[r²SCAN] orthorhombic Nb4Mo3Pt (Pmmm, No. 47), (001) in-plane biaxial strain of +1.5%: minimum optical phonon frequency ω_min at the Γ point (imaginary modes negative) = 79.49 cm^-1
[rVV10] tetragonal Tl4BiSb3 (I4/mmm, No. 139): minimum optical phonon frequency ω_min at the Γ point (imaginary modes negative) = -83.06 cm^-1